Calculated properties

## Nb2V3Mo2 (R-3m)
r²SCAN results
electron occupation of the 4d subshell per niobium atom: 4.3
centroid of the occupied Nb 4d PDOS (EF = 0): -2.08 eV
electron occupation of the 3d subshell per vanadium atom: 3.8
centroid of the occupied V 3d PDOS (EF = 0): -1.39 eV
electron occupation of the 4d subshell per molybdenum atom: 5.4
centroid of the occupied Mo 4d PDOS (EF = 0): -2.07 eV

## Tl2InGaTe4 (I-42m)
r²SCAN+rVV10 results
electron occupation of the 4s subshell per gallium atom: 1.2
mean energy of the filled gallium 4s states measured from the valence band edge: -6.72 eV
electron occupation of the 4p subshell per gallium atom: 1.8
electron occupation of the 5s subshell per tellurium atom: 1.7
mean energy of the filled tellurium 5s states measured from the valence band edge: -10.75 eV
electron occupation of the 5p subshell per tellurium atom: 4.3

## InSe (C2/m)
r²SCAN+rVV10 results
electron occupation of the 5s subshell per indium atom: 1.1
mean energy of the filled indium 5s states measured from the valence band edge: -5.05 eV
electron occupation of the 5p subshell per indium atom: 1.6
electron occupation of the 4p subshell per selenium atom: 4.5
mean energy of the filled selenium 4p states measured from the valence band edge: -2.24 eV

## C10H22N2O (C2/c)
r²SCAN+rVV10 results
electron occupation of the 2p subshell per carbon atom: 3.0
mean energy of the filled carbon 2p states measured from the valence band edge: -4.65 eV
electron occupation of the 1s subshell per hydrogen atom: 0.7
mean energy of the filled hydrogen 1s states measured from the valence band edge: -5.08 eV
electron occupation of the 2p subshell per oxygen atom: 5.1
mean energy of the filled oxygen 2p states measured from the valence band edge: -3.24 eV

## La4AsP3 (Cmmm)
r²SCAN+rVV10 results
electron occupation of the 5d subshell per lanthanum atom: 1.9
electron occupation of the 4f subshell per lanthanum atom: 0.2
centroid of the occupied La 4f PDOS (EF = 0): -1.14 eV
electron occupation of the 4s subshell per arsenic atom: 1.6
centroid of the occupied As 4s PDOS (EF = 0): -9.46 eV
electron occupation of the 4p subshell per arsenic atom: 3.9

## NaBa2Cu3S5 (C2/m)
r²SCAN results
electron occupation of the 5p subshell per barium atom: 6.0
mean energy of the filled barium 5p states measured from the valence band edge: -13.31 eV
electron occupation of the 3d subshell per copper atom: 9.8
mean energy of the filled copper 3d states measured from the valence band edge: -2.03 eV
electron occupation of the 3p subshell per sulfur atom: 5.1
mean energy of the filled sulfur 3p states measured from the valence band edge: -3.75 eV

## Ca2NpMoO6 (P21/c)
r²SCAN+U results
electron occupation of the 6d subshell per neptunium atom: 1.7
mean energy of the filled neptunium 6d states measured from the valence band edge: -4.70 eV
electron occupation of the 5f subshell per neptunium atom: 3.7
mean energy of the filled neptunium 5f states measured from the valence band edge: -2.03 eV
electron occupation of the 4d subshell per molybdenum atom: 4.0
mean energy of the filled molybdenum 4d states measured from the valence band edge: -3.04 eV

## BaCuRuF7 (Cc)
r²SCAN results
electron occupation of the 2p subshell per fluorine atom: 5.7
mean energy of the filled fluorine 2p states measured from the valence band edge: -5.21 eV

## CsNaMnCl4 (P21/m)
r²SCAN+U+rVV10 results
electron occupation of the 5p subshell per cesium atom: 6.0
mean energy of the filled cesium 5p states measured from the valence band edge: -6.72 eV
electron occupation of the 3d subshell per manganese atom: 5.2
mean energy of the filled manganese 3d states measured from the valence band edge: -2.45 eV
electron occupation of the 3p subshell per chlorine atom: 5.7
mean energy of the filled chlorine 3p states measured from the valence band edge: -1.89 eV

## La2GeWO8 (I-4)
r²SCAN results
electron occupation of the 4p subshell per germanium atom: 1.0
mean energy of the filled germanium 4p states measured from the valence band edge: -3.05 eV
electron occupation of the 5d subshell per tungsten atom: 3.1
mean energy of the filled tungsten 5d states measured from the valence band edge: -4.77 eV
electron occupation of the 2p subshell per oxygen atom: 4.8
mean energy of the filled oxygen 2p states measured from the valence band edge: -2.29 eV

## Nb4Al2CN (P-3m1)
r²SCAN results
electron occupation of the 4d subshell per niobium atom: 4.0
centroid of the occupied Nb 4d PDOS (EF = 0): -3.08 eV
electron occupation of the 3p subshell per aluminum atom: 2.1
centroid of the occupied Al 3p PDOS (EF = 0): -3.20 eV
electron occupation of the 2p subshell per carbon atom: 3.1
centroid of the occupied C 2p PDOS (EF = 0): -4.74 eV

## Ca3MgIn2 (Cmmm)
r²SCAN results
electron occupation of the 5s subshell per indium atom: 1.6
centroid of the occupied In 5s PDOS (EF = 0): -5.20 eV
electron occupation of the 5p subshell per indium atom: 3.1
centroid of the occupied In 5p PDOS (EF = 0): -1.39 eV